Task: estimate the r²SCAN result for the H interstitial near the SiO2/4H-SiC(1-100) interface (5.6 Å into the 4H-SiC from interface 2, bonded to 1 C at charge +1, bonded to 4 Si at charge -1) (remark: one site in one model; the same calculation in HSE06 missed its lab check).
Answer: (+1/-1) charge transition level above the VBM of 4H-SiC 1.35 eV